DFT results

Task: estimate the GGA-PBEsol result for Zn₄CaSrP₄ (C2/m, monoclinic).
Answer: bulk modulus 73 GPa

Task: estimate the PET-OMat-S (machine-learned potential) result for Si6GeC3Sn2 (P1).
Answer: bulk modulus 79 GPa

Task: estimate the GFN1-xTB (tight binding) result for Nb2W2SSe7 (Pm).
Answer: bulk modulus 55 GPa

Task: estimate the SevenNet-l3i5 (machine-learned potential) result for AlCrMo (I4mm, tetragonal).
Answer: bulk modulus 171 GPa